DFT results

SnSi4C5 [P3m1], [0001] axis strained uniaxially by +1%
functional: PBEsol
average transverse strain: -0.113 %

Co6ZrSiGe5 [P-6m2], [1-100] axis strained uniaxially by +0.5%
functional: PBEsol
average transverse strain: -0.108 %

D023 HfAl3, [001] axis strained uniaxially by -1%
functional: PBEsol
average transverse strain: 0.203 %

SnSiGe2 [P3m1], [11-20] axis strained uniaxially by -1.2%
functional: PBE
average transverse strain: 0.251 %

ZnSiN2 [P3m1], -1% uniaxial strain along [0001]
functional: PBEsol
average transverse strain: 0.214 %

GeSi4 [R3m], [0001] axis strained uniaxially by +1%
functional: PBEsol
average transverse strain: -0.177 %

melonite (NiTe2), [0001] axis strained uniaxially by -3%
functional: PBE+D3(BJ)
average transverse strain: 0.827 %

GaAlO3 [R3c], [0001] axis strained uniaxially by +2.4%
functional: PBEsol
average transverse strain: -0.473 %